Calculated properties

- HgZnS2 (P3m1): r2SCAN shifted to the HSE06 gap theoretical offset of the absorption onset above the band gap 0.03 eV, lowest photon energy with direct absorption coefficient α_dir ≥ 10 μm⁻¹ 2.94 eV, 589 nm absorption coefficient due to k-conserving transitions 5.5 per μm, ideal solar cell efficiency for a 0.5 μm thick absorber with direct absorption only 30.8 %
- Ca3Cu3Ga8 (Immm): DFT-r2SCAN width of the hyperbolic frequency range 0.00 eV, average imaginary part of the interband relative permittivity (800–2500 nm) 35
- Y5Rh2Sb (I4/mcm): DFT-r2SCAN per-atom electron population of the occupied Y(4d) states 2.0, Y 4d-band center vs. EF (occupied states) -1.98 eV, per-atom electron population of the occupied Rh(4d) states 8.4, Rh 4d-band center vs. EF (occupied states) -2.51 eV, per-atom electron population of the occupied Sb(5s) states 1.5, Sb 5s-band center vs. EF (occupied states) -9.89 eV
- K2Mg5Pb3 (I4/mmm): DFT-r2SCAN absorption cross section per particle volume (C_abs/V) for a small sphere immersed in water, 400 to 700 nm 9.6 μm²/μm³, absorption cross section per particle volume (C_abs/V) for a small sphere immersed in water, 700 to 1350 nm 2.5 μm²/μm³